Q: What does rev-vdW-DF2 give for AlH(CH3)2* dissociating to Al(CH3)2* + H* on Al/Ni-terminated NiAl(110) at 1.2 iPr-amd/nm² (1.64 nm² cell, iPr-amd: N,N'-diisopropylacetamidinate) (remark: this method puts whole depositions too far uphill)?
A: The reaction energy with each species adsorbed separately is -0.16 eV.

Task: estimate the rev-vdW-DF2 result for the reaction Sc(acac)3* → Sc(CH3C(O)CHC(CH2)O)(acac)2* + H* on Sc/Si-terminated ScSi(010) (axes c < a < b) (acac: acetylacetonate).
Answer: C-H bond length in the transition state (breaking bond) 1.70 angstrom, magnitude of the imaginary vibrational wavenumber at the saddle point, slab kept rigid 912 cm⁻¹, net Bader charge on the adsorbate in the activated complex -2.52 e and zero-point energy correction to the forward activation energy -0.17 eV

Task: estimate the r2SCAN result for an In atom (bonded to 6 O; 2.82 Å from the defect) at interstitial H (charge -1; as a hydroxyl; nearest metals Zn at 2.1 Å, Zn at 2.4 Å, In at 2.7 Å, In at 2.8 Å and In at 2.9 Å) in a-In-Zn-O (cation ratio In:Zn = 2:1) (remark: not checked against measurements; a learned potential made the glass; it may ionize in a larger cell; metals trap two of the electrons, and in HSE06 such forms are almost never as stable as charge +1; without the cell's charged background, about 0.2 eV higher per unit of positive charge; with the core hole its sign may differ).
Answer: In 1s binding energy shift without final-state effects, relative to the In average in the defect-free film 0.88 eV and initial-state chemical shift of the In 1s XPS binding energy from the same atom's defect-free value 0.13 eV

Q: What does r2SCAN give for grain-boundary S in fcc Au, S11 (113)[1-10] symmetric tilt boundary (preferred interstitial site, areal solute density 1/0.71 nm⁻²) (remark: this method missed its lab check)?
A: The E_seg vs. substitutional solute in bulk Au (E_seg < 0: segregation favored) is 0.28 eV.

Task: estimate the RPBE on rescaled r²SCAN geometries result for a suspended 0.61 nm diameter [100]-oriented nanowire of orthorhombic RhSi (space group No. 62) (12-atom Rh6Si6 repeat unit, axial transport at 300 K) (remark: not checked against measurements; functionals differ widely on its moments).
Answer: ballistic conductance 2.44 G₀, specific ballistic conductance Gb/A 0.627 ×10¹⁵ S/m², area-normalized ballistic conductance relative to bulk 5.42 and relative conductivity σ/σ_bulk (constant-τ approximation, same τ for both) 12.0

Task: estimate the LAK on r²SCAN geometries result for an In atom (bonded to 4 O; to 6 O without the defect; 3.44 Å from the defect) at an O vacancy (charge +2; the missing O was bonded to 1 In and 2 Ga; nearest metals Ga at 2.1 Å, Ga at 2.3 Å, In at 3.2 Å, In at 3.4 Å and Ga at 3.5 Å) in amorphous multicomponent oxide with In, Ga and Zn cations in a mole ratio of 1:2:1 (remark: such values missed their lab check, which had only other elements; a learned potential made the glass; the structure isn't a minimum in HSE06; includes a lasting rearrangement of the glass).
Answer: ¹¹⁵In NQCC (C_Q) -232 MHz

Q: What does ωB97M-V//ωB97X-D3(BJ) give for the bimolecular gas-phase exchange SiF4 + TiCl4 → SiClF3 + TiCl3F (remark: not checked against measurements)?
A: The ΔH‡(298 K) relative to separated reactants on the singlet surface is 87.9 kJ mol⁻¹.

Task: estimate the LAK on r²SCAN geometries result for an In atom (bonded to 7 O; to 6 O without the defect; 2.60 Å from the defect) at interstitial H (charge -1; as a hydroxyl; nearest metals In at 2.6 Å, In at 2.6 Å, In at 2.6 Å, Ga at 2.8 Å and In at 2.9 Å) in amorphous In-Ga oxide (In:Ga = 2:1) (remark: such values missed their lab check, which had only other elements; a learned potential made the glass; it may ionize in a larger cell; metals trap two of the electrons, and in HSE06 such forms are almost never as stable as charge +1).
Answer: ¹¹⁵In NQCC (C_Q) -148 MHz

Task: estimate the harmonic transition-state theory on RPBE//rev-vdW-DF2 result for the reaction Ru(CH3)Cp(CO)2* → Ru(CH3)Cp(CO)* + CO* on Ru(0001) precovered with 6.3 CH3 per nm² (1.59 nm² cell) (remark: the layer rearranges into a higher form than its reference, and a lower one may exist; the search may have missed a lower arrangement of the layer; may be too fast, as any rise to the separated fragments isn't counted; the reactant is unbound in this method, so this means little).
Answer: log10 of the forward rate constant in s⁻¹ at 200 °C 10.2, log10 of the forward rate constant in s⁻¹ at 300 °C 10.6 and log10 of the forward rate constant in s⁻¹ at 400 °C 10.9

Q: What does r2SCAN give for Li replacing Ba (Li_Ba) in rhombohedral BaTiO3 (space group No. 160)?
A: The Bader charge on Li for defect charge state q = +3 is 0.93 e, the Bader charge on Li for defect charge state q = +2 is 0.92 e and the Bader charge on Li for defect charge state q = -1 is 0.92 e.

Q: What does r²SCAN+rVV10 on r²SCAN geometries give for the recoil ejection of Cu from the surface of clean Cu(111) surface after addition of 9.1 Cl/nm² (outward normal recoil of Cu (9 Cu-Cu, 3 Cu-Cl surface bonds, depth 1.60 Å below the top atom), cell area 0.66 nm², 0 K) (remark: the same calculation in r2SCAN missed its lab check on differences between elements' cohesive energies)?
A: The unrelaxed removal energy of neutral Cu (all atoms fixed) is 4.88 eV.

Task: estimate the PBEsol result for the band of the Si-H stretch of SiH bonded to Ge and two Si (one mode per cell) at the reacting site after the step Ge2H6(g) → Ge2H5* + H* (at the two atoms of one dimer (bare Si and bare Ge)) on Si(001)-(2×1) surface terminated with hydrogen except at the reaction site (A_cell = 2.4 nm²) (remark: not checked against measurements; the product may have lower forms).
Answer: absolute IR intensity A per cell (E-field perpendicular to the surface) 10 km/mol

Task: estimate the transition-state theory on HSE06-D3(BJ)//r²SCAN+rVV10 result for the reaction O-H* + SiH3Me → O-SiH2Me* + H2 (first ligand exchange) on hydroxylated α-Al2O3(0001) with 15.3 bridging OH per nm² (lateral cell size 1.37 nm²) (remark: r2SCAN+rVV10 missed its lab check on barriers; a higher saddle may lie on the way).
Answer: log_10 r for barrier crossing from the gas phase (r in s⁻¹ per unoccupied site, p = 1 Torr, T = 100 °C) -9.6, log_10 r for barrier crossing from the gas phase (r in s⁻¹ per unoccupied site, p = 1 Torr, T = 200 °C) -7.4, log_10 r for barrier crossing from the gas phase (r in s⁻¹ per unoccupied site, p = 1 Torr, T = 300 °C) -6.0, log_10 r for barrier crossing from the gas phase (r in s⁻¹ per unoccupied site, p = 1 Torr, T = 400 °C) -4.9, log10(kf/s⁻¹) at 100 °C starting from the adsorbed pre-reaction complex -4.5 and log10(kf/s⁻¹) at 200 °C starting from the adsorbed pre-reaction complex -1.2

Task: estimate the LAK on r²SCAN geometries result for an In atom (bonded to 5 O; to 4 O without the defect; 2.76 Å from the defect) at an O vacancy holding two H (charge +2; as one H on metal and a hydroxyl; the missing O was bonded to 1 In, 1 Ga and 1 Zn; nearest metals Ga at 2.0 Å, In at 2.2 Å, Zn at 2.2 Å, Ga at 3.2 Å and Ga at 3.8 Å) in amorphous multicomponent oxide with In, Ga and Zn cations in a mole ratio of 1:4:1 (remark: such values missed their lab check, which had only other elements; a learned potential made the glass).
Answer: ¹¹⁵In NQCC (C_Q) 188 MHz

Task: estimate the HISS result for the Hf-O pair (Hf_Si–O_i) in beta-Si3N4 (total magnetization (μB): 1 for q = -1, 0 for q = -2, metastable minimum for q = -1) (remark: one charge is never the lowest (negative U); such values missed their lab check).
Answer: PL band width W(0 K) for electron capture by the -1 state 0.66 eV and emission linewidth at 0 K for hole capture by the -2 charge state 0.64 eV

Task: estimate the DD-r²SCAN + one-dimensional multiphonon theory with HSE06 coupling result for B replacing Ge (B_Ge) in alpha-quartz GeO2 (space group No. 152) (total magnetization (μB): 2 for q = +1, 1 for q = 0, metastable minimum for q = +1) (remark: the same atoms are lower as another defect; the carrier changes its orbital on the way; from an extrapolated curve; near or past the s-wave limit, so it only shows fast capture; such values missed their lab check badly, and real capture can be far faster).
Answer: direct multiphonon hole capture cross-section at 300 K, charge state 0 2.1e-14 cm²

Q: What does PBE0-D3(BJ)//ωB97X-D3(BJ) give for the product complex of the gas-phase abstraction Sc(acac)3 + OH → Sc(CH3C(O)CHC(CH2)O)(acac)2 + H2O (doublet; acac: acetylacetonate) (remark: not checked against measurements)?
A: The enthalpy at 298 K with respect to the infinitely separated reactants is -129.5 kJ mol⁻¹.

Task: estimate the HSE06-D3(BJ)//r²SCAN+rVV10 result for the reaction O-H* + O-Zr(NEt2)3* → (O)2Zr(NEt2)2* + HNEt2 (later ligand exchange; following O-H* + Zr(NEt2)4 → O-Zr(NEt2)3* + HNEt2; the grafted Zr is bonded to two O of the surface) on (-111) surface of monoclinic ZrO2, hydroxylated with 4.5 bridging OH per nm² (lateral cell size 1.33 nm²) (remark: r2SCAN+rVV10 missed its lab check on barriers).
Answer: barrier height ΔE‡ 1.08 eV and reverse barrier height measured from the adsorbed product state 0.36 eV

Task: estimate the harmonic transition-state theory on r²SCAN+rVV10//rev-vdW-DF2 result for the reaction Al(CH3)2ClF* + ZrF3* → Zr(CH3)F3* + Al(CH3)ClF* on Al-terminated D023-ZrAl3(110) (remark: the same calculation in rev-vdW-DF2 missed its lab check on barriers; the saddle is only one stage's, and another may be higher; the barrier may be too low, as DFT didn't follow the whole path; DFT didn't follow the whole path).
Answer: 200 °C forward rate constant per site at unit coverages, log10(k/s⁻¹) 2.8, 300 °C forward rate constant per site at unit coverages, log10(k/s⁻¹) 4.4, 400 °C forward rate constant per site at unit coverages, log10(k/s⁻¹) 5.5 and log10 of the reverse rate constant in s⁻¹ at 300 °C, per site at unit coverages -2.2

Task: estimate the PBEsol result for rock-salt CaO with 8 Ba for Ca in 16 formula units (one quasi-random cell, stress-free, space group P1) (remark: not checked against measurements).
Answer: minimum Γ-point optical phonon wavenumber (32-atom cell, without LO/TO splitting) 49 cm⁻¹ and highest Γ-point optical phonon frequency (32-atom cell, without LO-TO splitting) 442 cm⁻¹

Task: estimate the r²SCAN-D4/SMD//B3LYP-D4 result for the aqueous cleavage of the Si-N bond of Si(NH2)3-N(SiH3)2 (a cluster model of silicon nitride) by OH⁻ with N(CH3)4⁺ (3 further explicit waters, etchant at 1 mol/L, its parts already together, associative path) (remark: this method missed its lab check; ωB97M-V's Si-N barriers are far below those from measured etch rates).
Answer: log10 of the reaction rate per bond in 1/s from the Eyring equation at 25 °C with the preassociated etchant complex at 1 M 3.6

Task: estimate the optB88-vdW//rev-vdW-DF2 result for the reaction SiH3CH3* → CH3* + SiH3* on Si-terminated Mo3Si(110) precovered with 8.9 Cl per nm² (1.35 nm² cell) (remark: the same calculation in rev-vdW-DF2 missed its lab check on clean surfaces' barriers; the layer rearranges into a higher form than its reference, and a lower one may exist).
Answer: activation energy from the adsorbed reactant 3.03 eV, reverse activation energy relative to the separately adsorbed products 1.23 eV and ETS relative to the gas-phase reactant 2.78 eV

Q: What does HSE06 give for Y/W co-substituted Pca2₁ HfO2 (Y on 6.25% of cation sites, W on 3.12% of cation sites) (no applied stress, random alloy modelled by one Hf29Y2WO64 SQS, single-domain, axis convention: 1 the longest axis, 3 parallel to P on the fluorite-referenced branch) (remark: not checked against measurements)?
A: The e33 is -1.37 C/m2, the e31 is -2.15 C/m2, the e32 is -1.52 C/m2, the e15 is -0.33 C/m2 and the e24 is 0.53 C/m2.

Task: estimate the DD-r²SCAN result for Fe replacing Hf (Fe_Hf) in ordered Hf0.5Zr0.5O2 (space group No. 7) (net magnetization 5 μB (q = -1), 4 μB (q = -2)).
Answer: (-1/-2) thermodynamic transition level above the valence band edge 3.87 eV and (-1/-2) thermodynamic transition level below the conduction band edge 2.46 eV

Task: estimate the HSE06 on r²SCAN geometries result for an In atom (with a share of the trapped electrons; neighbours O at 2.19, 2.19, 2.32 and 2.42 Å; nearest metal Ga at 2.59 Å; 1.88 Å from the defect) at an O vacancy (charge 0; the missing O was bonded to 2 In, 1 Ga and 1 Zn; nearest metals In at 1.9 Å, Ga at 2.2 Å, Zn at 2.4 Å, In at 2.8 Å and Ga at 3.5 Å) in amorphous multicomponent oxide with In, Ga and Zn cations in a mole ratio of 2:3:1 (remark: such values missed their lab check, which had only other elements; a learned potential made the glass; the sign means little, as η is near 1).
Answer: ¹¹⁵In NQCC (C_Q) -249 MHz and asymmetry ηQ of the quadrupole coupling tensor 0.92

Task: estimate the HSE06 on r²SCAN geometries result for ZnO:Tl (P63mc, [Tl] = 1.2×10²¹ cm⁻³, 2.78% of Zn sites) (neutral dopants in a periodic supercell, undoped r2SCAN lattice parameters, without SOC) (remark: not checked against measurements; its carriers are neither clearly free nor bound).
Answer: calculated HOMO–LUMO gap of the doped supercell over the sampled k-points 0.009 eV

Task: estimate the PBE0-D3(BJ) on r²SCAN+rVV10 geometries result for the reaction Si-O + H2 → Si-H + H-O of one molecule with one Si-O bond in amorphous-phase MgSiO3 (for a representative 1.63 Å bond between the Si under attack (bound to 4 O) and the leaving-group O (bound to 1 Si and 2 Mg, at 117° and 125° to the bond)) (remark: a learned potential made the glass; the highest of 3 saddles; a higher saddle may lie on the way).
Answer: calculated gamma-point energy gap of the simulation cell at the TS geometry 5.40 eV

Q: What does r2SCAN give for Hf on Y's site next to interstitial H in cubic Y2O3 (space group Ia-3) (in its lowest form at each charge) (remark: the pair may not be bound; its two charges lie on unlike sites or axes; not checked against measurements)?
A: The (+2/0) thermodynamic transition level above the valence band edge is 2.34 eV, the pressure coefficient of the (+2/0) charge transition level with respect to the valence band edge is -6 meV/GPa and the d(EC − ET)/dp, +2/0 level is 33 meV/GPa.

Task: estimate the RPBE//rev-vdW-DF2 result for Al(CH3CH(CH2)CH3)(iPr-amd) adsorbed on Al-terminated Ni2Al3(10-11) (iPr-amd: N,N'-diisopropylacetamidinate) (remark: the same calculation in rev-vdW-DF2 missed its lab check).
Answer: formation energy referenced to solid Al and gas-phase CH4, NH3 and H2 10.74 eV

Q: What does HISS give for Pt replacing Zn (Pt_Zn) in ZnO (net magnetization 1 μB (q = +1), 0 μB (q = 0)) (remark: the spin is unsure)?
A: The offset ΔQ of the potential energy curve minima for charge states +1 and 0 is 3.49 amu^½ Å and the maximum ionic displacement between the +1 and 0 charge states is 0.36 angstrom.

Q: What does PBEsol (partly with r²SCAN force constants) + T-matrix and Boltzmann transport give for Ir replacing Ga (Ir_Ga) in β-Ga2O3 (neutral defects on octahedrally coordinated Ga sites at 1×10²⁰ cm⁻³) (remark: the same calculation in r2SCAN missed its lab check)?
A: The avg. phonon-defect scattering rate (ΔM only, f = 1.5 THz) is 2.5 ns⁻¹, the avg. phonon-defect scattering rate (ΔM only, f = 2 THz) is 16 ns⁻¹, the avg. phonon-defect scattering rate (ΔM only, f = 3 THz) is 80 ns⁻¹, the avg. phonon-defect scattering rate (ΔM only, f = 4 THz) is 48 ns⁻¹ and the avg. phonon-defect scattering rate (ΔM only, f = 6 THz) is 23 ns⁻¹.

Task: estimate the r2SCAN result for an O atom (bonded to 1 Ga and 3 Zn; 3.12 Å from the defect) at an O vacancy (charge 0; the missing O was bonded to 4 Zn; nearest metals Zn at 1.4 Å, Zn at 1.4 Å, Zn at 1.7 Å, Zn at 3.1 Å and Zn at 3.4 Å) in a-Ga-Zn-O (cation ratio Ga:Zn = 1:2) (remark: such values missed their lab check; a learned potential made the glass).
Answer: ¹⁷O C_Q -2.13 MHz and asymmetry ηQ of the quadrupole coupling tensor 0.56